| Formula | Symmetry | Method | Enthalpy of formation [eV atom⁻¹] | lab value |
|---|---|---|---|---|
| Ca$_{2}$LaN$_{2}$ | P6$_{3}$/mmc | r²SCAN+rVV10 | -1.17 | - |
| orpiment (As2S3) | P21/c | r²SCAN+D4 | -0.17 | formation enthalpy = -85.8 kJ/mol (α, orpiment, 298.15 K) |
| LiMn$_{2}$AgAs$_{2}$ | P4$_{2}$22 | HSE06 | -0.50 | - |
| TiTaO$_{4}$ | C2/m | r²SCANh | -3.14 | - |
| WOsSi | Pnma | r2SCAN | -0.16 | - |
| Eu2VO3Br | P4/nmm | PBE | -2.49 | - |
| BaBi2 | P21/m | r2SCAN | -0.80 | - |
| AuTl$_{5}$S$_{2}$ | I4/mcm | r2SCAN | -0.28 | - |
| LuAgOSe | R-3m | r²SCAN+rVV10 | -2.06 | - |
| ramsdellite TiO$_{2}$ | Pnma | r²SCAN+rVV10 | -3.32 | TiO2 (rutile, P42/mnm): formation enthalpy = -3.26 eV/atom (298.15 K) |
| CdCrF$_{4}$ | I4/mcm | r²SCAN+U | -2.61 | - |
| double perovskite Ba$_{2}$CaTeO$_{6}$ | - | r2SCAN | -2.63 | - |